Computed values

Calculations on RuCp2 adsorbed on fluorinated monoclinic HfO2(-111), with 18.3 F per nm² (non-dissociative adsorption, θ = 0.76 nm⁻²) with RPA+rSE@PBEsol//r2SCAN+rVV10 (remark: not checked against measurements; the surface is metastable, as it has a lower form) yield an adsorption energy, negative when adsorption is favourable of -0.58 eV.
Calculations on SiMe3(OMe) adsorbed on bare α-Al2O3(0001) (non-dissociative adsorption, θ = 0.73 nm⁻²) with HSE06-D3//r2SCAN+rVV10 (remark: not checked against measurements; at best metastable, as a reacted form is lower in r2SCAN+rVV10) yield an adsorption energy, negative when adsorption is favourable of -2.15 eV.
With RPBE-D3//r2SCAN+rVV10, we obtain for 1,2,4-triazole adsorbed on amorphous SiO2 with 4.1 OH per nm² (non-dissociative adsorption, θ = 0.69 nm⁻²) (remark: the same calculation in r2SCAN+rVV10 missed its lab check; distant slab atoms move, so it may depend on the cell's size; one small patch, and a learned potential made the glass; the surface is metastable, as it has a lower form) an adsorption energy, negative when adsorption is favourable of -1.10 eV.
Calculations on SF6 adsorbed on Si(111), with one CH3 on each top Si atom (coverage 0.87 per nm², intact) with rev-vdW-DF2//r2SCAN+rVV10 (remark: not checked against measurements) yield an adsorption energy, negative when adsorption is favourable of -0.15 eV.